compound & symmetry & case & functional & remark & result \\
\hline
CaInSeS & R3m & - & DFT (PBEsol) & - & DOS near EF (about ±0.2 eV) 0.707 states/eV per atom; mean Fermi velocity ⟨vF⟩ 2.390 10⁵ m/s \\
Ta3NbRu4 & I4/mmm & - & revTPSS & - & DOS near EF (about ±0.2 eV) 0.817 states/eV per atom \\
BaPd2Sb2 & I4/mmm & [100] axis strained uniaxially by +1.2% & DFT (PBEsol) & - & DOS near EF (about ±0.2 eV) 0.410 states/eV per atom; strain energy Es 1.080 meV/atom; axial stress under uniaxial loading (tensile positive) 1.191 GPa \\
TaPd6Zn & P4/mmm & at 12 GPa & hybrid DFT (HSE06) & doubtful & DOS near EF (about ±0.2 eV) 0.233 states/eV per atom \\